CrFeO4 (No. 63) by r2SCAN+U -> maximum local magnetic moment 3.86 μ_B, saturation magnetic polarisation Js 0.65 T, magnitude of the spin polarization at the Fermi level 100 %, energy of the lowest non-ferromagnetic order relative to the ferromagnetic state 15 meV per magnetic atom